Compound, Space group, Case, Method, Remark, ⁶⁹Ga isotropic hyperfine coupling [MHz], Dipolar hyperfine coupling T(⁶⁹Ga) (A∥ = A_iso + 2T) [MHz]
wurtzite GaN, P63mc, "Fe on Ga's site next to Sn on Ga's site, charge 0, spin 2, about Cs symmetry, nucleus: Ga with 4 N at 1.92 to 1.96 Å, 3.26 Å from the atom with the most spin, mean of 2 alike", r²SCAN on HSE06 geometries, the isotropic part lacks core polarization; in a test radical the isotropic part was over 25% off the all-electron value, 5.59, 0.64
monoclinic gallium sesquioxide, -, "Sn_Ga–V_Ga center, charge -1, spin 1/2, on the Ga site with 4 O at a mean 1.84 Å and the Ga site with 4 O at a mean 1.84 Å, about Cs symmetry, nucleus: Ga with 4 O at 1.83 to 1.86 Å, 4.28 Å from the atom with the most spin", r²SCAN on HSE06 geometries, this charge is never the stable one; the isotropic part lacks core polarization; in a test radical the isotropic part was over 25% off the all-electron value, -6.02, 0.32